* Ca6HfO8 (Fm-3m): PBEsol ΔHf -3.16 eV/atom
* TaSi (Pnma): r²SCAN+rVV10 (remark: doubtful: it includes the strain energy of another functional's geometry) ΔHf -0.43 eV/atom
* HgTl2SnBr4 (C2/m): SCAN+rVV10 (remark: doubtful: it includes the strain energy of another functional's geometry) ΔHf -0.87 eV/atom
* TlPbTeI (R3m): PBEsol ΔHf -0.52 eV/atom
* Pt2InF8 (C2/m): r²SCAN+rVV10 ΔHf -1.79 eV/atom
* Zr5Al (Cmmm): PBEsol ΔHf -0.19 eV/atom
* Hf5Te (C2/m): r²SCAN ΔHf -0.16 eV/atom
* Mo3C2 (R-3c): LDA ΔHf -0.15 eV/atom; vs measured: Mo3C2 (phase not stated): formation enthalpy -64 kJ/mol
* ringwoodite (magnesium orthosilicate): r²SCAN+D3(BJ) ΔHf -3.08 eV/atom; vs measured: formation enthalpy -513.3 kcal/mol (spinel, 298 K)
* Al2SnSi3O11 (P1): HSE06+D3(BJ) ΔHf -2.68 eV/atom
* InNbCu4 (F-43m): PBEsol ΔHf 0.09 eV/atom
* BaSrGe4P4 (P2/m): optB88-vdW (remark: doubtful: it includes the strain energy of another functional's geometry) ΔHf -0.47 eV/atom
* Zr2Sn3S4Se6 (P3m1): rVV10 ΔHf -0.81 eV/atom
* MgYSn2 (P4/mmm): rMS-RPBEl ΔHf -0.56 eV/atom
* Hf3Rh3Ni2B (P-62m): vdW-DF2 ΔHf -0.72 eV/atom
* Ti2Ge (I4/mmm): HSE06 (remark: doubtful: it includes the strain energy of another functional's geometry) ΔHf -0.62 eV/atom